At the DFT-r2SCAN level, the (110) surface of cubic perovskite BaMoO3 (space group Pm-3m) shows a surface energy γ of 1.40 J m-2. At the DFT-r2SCAN level, the (101) surface of monoclinic lithium titanium nitride LiTi4N5 (space group C2/m) shows a surface energy γ of 1.31 J m-2. At the DFT-r2SCAN level, the (100) surface of tetragonal terbium nickel antimonide TbNi2Sb2 (space group P4/nmm) (spin-restricted) shows a surface energy γ of 0.77 J m-2. At the r2SCAN+rVV10 level, the (110) surface of cubic scandium gallium nitride Sc3GaN (space group Pm-3m) shows a surface energy γ of 2.00 J m-2. At the DFT-r2SCAN level, the (010) surface of CdSiN2 (space group Pna21) shows a surface energy γ of 1.92 J m-2. At the DFT-r2SCAN level, the (100) surface of orthorhombic Pt-Sn compound Pt3Sn2 (space group Pnma) shows a surface energy γ of 0.97 J m-2. At the DFT-r2SCAN level, the (100) surface of tetragonal hafnium silicide Hf3Si2 (space group P4/mbm) shows a surface energy γ of 2.32 J m-2. According to DFT-r2SCAN, the (210) surface of cubic Ti-Zn-Sn compound Ti6ZnSn (space group Pm-3) has a surface energy γ of 1.69 J m-2. At the DFT-r2SCAN level, the (011) surface of orthorhombic thorium aluminum silicide Th2Al3Si4 (space group Cmce) shows a surface energy γ of 1.07 J m-2. According to DFT-r2SCAN, the (211) surface of Co24Pt5 (space group I-43m) has a surface energy γ of 2.39 J m-2. At the DFT-r2SCAN level, the (10-1) surface of triclinic iron gallium silicide Fe3Ga4Si (space group P-1) shows a surface energy γ of 1.08 J m-2. According to r2SCAN+rVV10, the (112) surface of tetragonal Ba-Ag-Sn compound Ba2Ag5Sn3 (space group P4mm) has a surface energy γ of 0.81 J m-2. According to DFT-r2SCAN, the (10-13) surface of CeNiGe (space group P63/mmc) has a surface energy γ of 1.24 J m-2. According to DFT-r2SCAN, the (001) surface of orthorhombic Cu-In compound Cu3In (space group Pmmn) has a surface energy γ of 0.98 J m-2. According to DFT-r2SCAN, the (01-12) surface of rhombohedral Li-Sr-Ni compound Li2Sr2Ni15 (space group R-3m) has a surface energy γ of 1.60 J m-2. At the DFT-r2SCAN level, the (111) surface of C15 Fe2Hf (space group Fd-3m) shows a surface energy γ of 2.63 J m-2. At the DFT-r2SCAN level, the (31-1) surface of monoclinic Sr2MgWO6 (strontium magnesium tungstate) (space group C2/m) shows a surface energy γ of 1.22 J m-2. At the DFT-r2SCAN level, the (331) surface of cubic Ti-Ir compound TiIr7 (space group Fm-3m) shows a surface energy γ of 2.95 J m-2. At the r2SCAN+rVV10 level, the (041) surface of PrGeBi (space group Cmcm) shows a surface energy γ of 0.89 J m-2. At the DFT-r2SCAN level, the (10-11) surface of hexagonal Li-Pd-Pb compound LiPd6Pb (space group P6_3/mmc) shows a surface energy γ of 1.20 J m-2. At the DFT-r2SCAN level, the (10-13) surface of hexagonal BiCuGeY2 (space group P6_3/mmc) shows a surface energy γ of 1.13 J m-2. According to r2SCAN+rVV10, the (0001) surface of hcp magnesium metal has a surface energy γ of 0.69 J m-2. Experiment gives Mg (P63/mmc) a mean surface energy of 0.79 J/m². At the DFT-r2SCAN level, the (103) surface of tetragonal Cu-Ag-Au compound CuAgAu2 (space group P4/mmm) shows a surface energy γ of 1.08 J m-2. At the r2SCAN+rVV10 level, the (210) surface of cubic hafnium technetium antimonide HfTc2Sb (space group Fm-3m) shows a surface energy γ of 2.49 J m-2. At the DFT-r2SCAN level, the (10-12) surface of Mn2Ge (space group P63/mmc) shows a surface energy γ of 1.17 J m-2. At the r2SCAN+rVV10 level, the (103) surface of Bi2O2Te (space group I4/mmm) shows a surface energy γ of 0.62 J m-2. According to DFT-r2SCAN, the (001) surface of orthorhombic vanadium gallium nitride V4GaN2 (space group Cmcm) has a surface energy γ of 2.03 J m-2. At the DFT-r2SCAN level, the (110) surface of orthorhombic Ba-Cu-Sn compound BaCuSn2 (space group Cmcm) shows a surface energy γ of 0.60 J m-2. According to r2SCAN+rVV10, the (110) surface of tetragonal strontium manganese oxide Sr5Mn5O13 (space group P4/m) has a surface energy γ of 1.31 J m-2. At the DFT-PBEsol level, the (10-12) surface of CSeZr2 MAX phase (space group P6_3/mmc) shows a surface energy γ of 1.99 J m-2. According to DFT-r2SCAN, the (211) surface of yttrium hafnate pyrochlore has a surface energy γ of 1.83 J m-2. According to DFT-r2SCAN, the (01-12) surface of Sc3Mg2Os (space group P-3m1) has a surface energy γ of 1.24 J m-2.